Formula; System; Method; Remark; Quadrupole coupling C_Q of ¹¹⁵In [MHz]; Field-gradient asymmetry η
amorphous InGaZnO4 with a low mass density of 5.53 g cm⁻³; "In atom (with a share of the trapped electrons; neighbours O at 2.15, 2.22, 2.32 and 2.33 Å; nearest metal In at 2.92 Å; 2.92 Å from the defect) at interstitial H (charge -1; as a hydroxyl; nearest metals In at 2.5 Å, In at 2.7 Å, Zn at 2.7 Å, In at 2.7 Å and In at 2.9 Å)"; LAK on r2SCAN geometries; "such values missed their lab check, which had only other elements; a learned potential made the glass; metals trap two of the electrons, and in HSE06 such forms are almost never as stable as charge +1; includes a lasting rearrangement of the glass"; -280; 0.24